DFT results

Q: What does LAK on r2SCAN geometries give for an In atom (neighbours O at 2.09, 2.12, 2.13, 2.22, 2.41 and 2.56 Å; nearest metal Zn at 3.19 Å; 3.37 Å from the defect) at an O vacancy (charge +2; the missing O was bonded to 1 In, 1 Ga and 2 Zn; nearest metals Zn at 1.6 Å, In at 2.3 Å, Zn at 2.3 Å, Ga at 2.7 Å and In at 3.4 Å) in InGaZnO4 quenched into the amorphous state at 270 K ps⁻¹ (remark: such values missed their lab check, which had only other elements; a learned potential made the glass)?
A: The quadrupole coupling C_Q of ¹¹⁵In is -187 MHz and the field-gradient asymmetry η is 0.76.

Task: estimate the ωB97M-V//ωB97X-D3(BJ) result for the gas-phase dissociation Hdmamp⁺ → CH2NMe2 + (CH3)2COH⁺ (parent molecule: 1-dimethylamino-2-methyl-2-propanol) (remark: not checked against measurements).
Answer: dissociation energy at 0 K 1.83 eV